rhombohedral Nb3Ru4In in R-3m, vanadium dopant on a Nb site (8-fold site), 1 in every 12 substituted | r²SCAN | a-axis length 4.467 Å | length of lattice vector c 21.95 Å | mean dopant-site bond length (CN = 8) 2.721 Å | ΔV/V (per-atom volumes) -0.518 %
trigonal MgMoF6 in P-31c | PBEsol+U | maximum site-projected spin moment 1.644 μB
tetragonal CoPt6Sn in P4/mmm, neutral antisite Co on the Sn sublattice, 32 atoms per supercell | r²SCAN | average displacement of first-nearest-neighbor atoms away from the defect site -0.043 Å | largest displacement of a host atom 0.073 Å
K2NaCdF6 in I4/m | GGA-PBEsol (remark: without LO-TO splitting) | maximum zone-center phonon frequency (no LO-TO splitting) 421 1/cm